Calculated properties

Within r²SCAN-D4//ωB97X-D3(BJ), the electron-induced heterolytic cleavage CF3OCF3 → CF3OCF2⁺ + F⁻ in the gas phase (parent molecule: bis(trifluoromethyl) ether) (remark: not checked against measurements) is found to have a thermochemical threshold energy at 0 K of 10.09 eV.
Within PBEsol, Mn at the (10-12)[1-210] symmetric tilt grain boundary in hcp Ru (one solute atom per 0.69 nm²) (remark: only its sign in r2SCAN was checked against measurements) is found to have a Rice-Wang change in the work of separation per solute atom (negative if embrittling) (solute left where the cleavage finds it) of 0.38 eV.